amorphous In-Ga-Zn oxide (In:Ga:Zn = 2:3:1), O atom (bonded to 2 In and 1 Ga; 3.72 Å from the defect) at interstitial H (charge -1; as H on metal; nearest metals Ga at 1.5 Å, Ga at 2.4 Å, Ga at 2.8 Å, Ga at 3.1 Å and Ga at 3.3 Å)
functional: LAK on r2SCAN geometries
remark: such values missed their lab check; a learned potential made the glass; usually not the lowest form at this charge; includes a lasting rearrangement of the glass
NQCC C_Q for ¹⁷O: 5.68 MHz

am-InGaZnO<sub>4</sub>, O atom (bonded to 1 In, 1 Ga and 2 Zn; 2.47 Å from the defect) at an O vacancy holding one H (charge -1; as H on metal; the missing O was bonded to 1 Ga and 3 Zn; nearest metals Zn at 1.6 Å, Zn at 1.8 Å, Ga at 1.9 Å, Zn at 2.0 Å and In at 3.4 Å)
functional: HSE06 on r2SCAN geometries
remark: such values missed their lab check; a learned potential made the glass; metals trap two of the electrons, and in HSE06 such forms are almost never as stable as charge +1
NQCC C_Q for ¹⁷O: -2.36 MHz